compound; space group; theory; result
MnPt₄; No. 87; MACE-MPA-0 (machine-learned potential); average volume per atom 15 Å³/atom
MgIn₂SiO₆; No. 148; DFT-LDA; θD from the mean sound velocity 605.4 K